DFT results

With HSE06, we obtain for PbHf₂₄Si₇O₆₄ (space group P4̄2m, no. 111) a theoretical band gap of 4.79 eV.

Calculations on Ru4Ir6Sb11Te9 (space group P1) with r2SCAN+rVV10 yield a bulk modulus of 130 GPa.

Calculations on SnF₃ (space group R3̄, no. 148) with r²SCAN yield a shear modulus of 8 GPa and a Young's modulus of 19 GPa.

Calculations on Pd38Zn6As (space group Amm2) with LDA yield a net moment of 0.00 μB/atom.

With r²SCAN, we obtain for Ni5PdBe4Zn3 (space group I4mm) a net moment of 0.00 μB/atom.

With r2SCAN+rVV10, we obtain for the (001) surface of CuS2 (space group P-421m) a work function of 5.14 eV.

Calculations on Ni₄ZnB₄ (space group Immm, no. 71) with r²SCAN yield a density of 7.39 g/cm³, an energy above competing phases of 47 meV/atom, a cohesive energy of 5.18 eV/atom and a states at Fermi level of 0.23 per eV per atom.

Calculations on ScCo₇Ga₁₆ (space group P1, no. 1) with r²SCAN yield a volume of 15.0 Å³/atom.